Computed values

Q: What does ωB97M-V//r2SCAN+rVV10 give for (2,4-dimethylpentadienyl)(ethylcyclopentadienyl)ruthenium adsorbed on β-Si3N4(0001) surface terminated with 6.0 OH nm⁻² and 6.0 NH nm⁻² (1.50 nm² of surface per supercell) (remark: not checked against measurements; the slab has a lower form)?
A: The molecular adsorption energy (negative if bound) is -1.10 eV.

Task: estimate the RPBE//r2SCAN+rVV10 result for ethanol adsorbed on bare W(110) (1.13 nm² cell) (remark: not checked against measurements).
Answer: molecular adsorption energy (negative if bound) -0.25 eV

Task: estimate the ωB97M-V//r2SCAN+rVV10 result for bis(tert-butylimido)bis(dimethylamido)molybdenum adsorbed on a full inhibitor layer of bis(dimethylamino)dimethylsilane (bound by SiMe2(NMe2)2 + H* → SiC4H12N* + C2H7N; 2.1 per nm²), less one molecule per cell, on amorphous SiO2 with 4.1 OH/nm² (1.45 nm² of surface per supercell) (remark: not checked against measurements; one patch of a glass that a learned potential made; the reference layer relaxed to a lower form; the slab has a lower form).
Answer: molecular adsorption energy (negative if bound) -1.00 eV

Q: What does rev-vdW-DF2//r2SCAN+rVV10 give for butanal adsorbed on amorphous TiO2 with 4.1 OH per nm² (1.46 nm² cell) (remark: not checked against measurements; one patch of a glass that a learned potential made)?
A: The molecular adsorption energy (negative if bound) is -1.04 eV.

Task: estimate the r2SCAN+rVV10 result for bis(2,4-dimethylpentadienyl)ruthenium adsorbed on a full inhibitor layer of (dimethylamino)trimethylsilane (bound by SiMe3(NMe2) → SiC5H14N* + ½ H2; 1.9 per nm²) on clean Ru(0001) surface (1.57 nm² of surface per supercell) (remark: not checked against measurements).
Answer: molecular adsorption energy (negative if bound) -0.33 eV

Task: estimate the optB88-vdW//r2SCAN+rVV10 result for butyl(dimethylamino)dimethylsilane adsorbed on clean Cu(111) surface (1.48 nm² of surface per supercell) (remark: not checked against measurements).
Answer: molecular adsorption energy (negative if bound) -1.15 eV

Task: estimate the r2SCAN+rVV10 result for bis(ethylcyclopentadienyl)ruthenium adsorbed on a full inhibitor layer of bis(dimethylamino)dimethylsilane (bound by SiMe2(NMe2)2 + H* → SiC4H12N* + C2H7N; 2.3 per nm²), less one molecule per cell, on hydroxylated m-ZrO2(-111) slab carrying 4.5 bridging OH per nm² (1.33 nm² of surface per supercell) (remark: not checked against measurements).
Answer: molecular adsorption energy (negative if bound) -1.18 eV

Q: What does optB88-vdW//r2SCAN+rVV10 give for MoCl5 adsorbed on a full inhibitor layer of C6H6 (bound by C6H6 → C6H5* + ½ H2; 2.6 per nm²) on bare Mo(110) (1.54 nm² cell) (remark: not checked against measurements; the adsorbed precursor is ionized, so this holds only at about one per cell)?
A: The molecular adsorption energy (negative if bound) is -1.67 eV.

Task: estimate the r2SCAN+rVV10 result for H2 adsorbed on a full inhibitor layer of acetic acid (bound by AcOH + OH* → C2H3O2* + H2O; 5.4 per nm²) on amorphous Al2O3 with 7.2 OH/nm² (1.11 nm² of surface per supercell) (remark: this method missed its lab check on layers' densities and losses; one patch of a glass that a learned potential made; the reference surface relaxed to a lower form; the slab has a lower form).
Answer: molecular adsorption energy (negative if bound) -0.09 eV

Task: estimate the optB88-vdW//r2SCAN+rVV10 result for (cyclopentadienyl)tris(dimethylamido)hafnium adsorbed on a full inhibitor layer of CF3COOH (bound by CF3COOH + OH* → C2O2F3* + H2O; 4.2 per nm²) on amorphous HfO2 with 6.7 OH/nm² (1.19 nm² of surface per supercell) (remark: not checked against measurements; one patch of a glass that a learned potential made).
Answer: molecular adsorption energy (negative if bound) -0.99 eV

Task: estimate the rev-vdW-DF2//r2SCAN+rVV10 result for tetrakis(dimethylamido)molybdenum adsorbed on a full inhibitor layer of acetylacetone (enol) (bound by Hacac → C5H7O2* + ½ H2; 3.4 per nm²) on clean TiN(100) (1.78 nm² of surface per supercell) (remark: not checked against measurements; its electronic state is in doubt).
Answer: molecular adsorption energy (negative if bound) -0.49 eV

Q: What does rev-vdW-DF2//r2SCAN+rVV10 give for tricarbonyl(trimethylenemethane)ruthenium adsorbed on a full inhibitor layer of acetylacetone (enol) (bound by Hacac + OH* → C5H7O2* + H2O; 3.1 per nm²), less one molecule per cell, on amorphous Ta2O5 with 4.7 OH/nm² (1.27 nm² of surface per supercell) (remark: not checked against measurements; one patch of a glass that a learned potential made; the slab has a lower form)?
A: The molecular adsorption energy (negative if bound) is -0.78 eV.

Task: estimate the rev-vdW-DF2//r2SCAN+rVV10 result for Si2Cl6 adsorbed on silicon (100) surface, 2×1 dimer reconstruction, with one hydrogen atom on each dimer atom (1.18 nm² of surface per supercell) (remark: not checked against measurements).
Answer: molecular adsorption energy (negative if bound) -0.46 eV